Simulation summary

Crystal; Symmetry; Theory; Remark; Bulk over shear modulus; Longitudinal sound speed [km/s]; Transverse sound speed [km/s]; Mean sound speed [km/s]; Debye temperature [K]; Minimum lattice thermal conductivity [W/(m K)]
Nb3Ru2Au; P4/mmm; r²SCAN; metallic, and in good metals electrons carry most of the heat; 2.94; 5.25; 2.54; 2.86; 334; 0.89